Calculations on monoclinic V$_{10}$Ru intermetallic (space group C2/m) (under biaxial strain of +2% in the (001) plane) with DFT (r2SCAN) yield a longest distance from V to its first shell of neighbours of 2.649 Å and a strain normal to the (001) plane of -2.914 %.
With r²SCAN+D3(BJ), we obtain for beta-V$_{2}$O$_{5}$ (under biaxial strain of -1% in the (001) plane) a longest distance from V to its first shell of neighbours of 1.850 Å and a strain normal to the (001) plane of 1.213 %.
Calculations on orthorhombic Zr$_{2}$TiV$_{6}$Mn$_{3}$ intermetallic (space group Immm) (-1% [001] uniaxial strain) with DFT (r2SCAN) yield a longest distance from V to its first shell of neighbours of 3.189 Å and a mean transverse strain of 0.324 %.
With r²SCAN+D3(BJ), we obtain for monoclinic tungsten vanadium molybdenum selenide (WV$_{2}$MoSe$_{8}$) (space group Cm) (under biaxial strain of -0.8% in the (100) plane) a longest distance from V to its first shell of neighbours of 2.489 Å and a strain normal to the (100) plane of 0.480 %.
Calculations on orthorhombic ZrVW intermetallic (space group Imma) (-1.2% [001] uniaxial strain) with DFT (r2SCAN) yield a longest distance from V to its first shell of neighbours of 2.677 Å and a mean transverse strain of 0.480 %.
With rVV10, we obtain for monoclinic VHf$_{2}$SeS$_{5}$ (space group Cm) (pressurized to 1 GPa) a longest distance from V to its first shell of neighbours of 2.499 Å and a change in volume of -2.671 %.
Calculations on V4CoNi3Si4 (space group Pmm2) with DFT (r2SCAN) yield a longest distance from V to its first shell of neighbours of 2.993 Å.
With DFT (r2SCAN), we obtain for orthorhombic hafnium zirconium vanadium nitride (Hf$_{2}$ZrVN$_{4}$) (space group Pmmm) (pressurized to 3 GPa) a longest distance from V to its first shell of neighbours of 2.235 Å and a change in volume of -1.119 %.